We ran RPBE on r²SCAN geometries on Pd on Ta's site in amorphous TaB2 (mean over sites) (remark: not checked against measurements; a learned potential made the glass; sites were chosen for an easy hop of the host's atom) and found that its migration barrier into a neighboring Ta vacancy is 0.49 eV.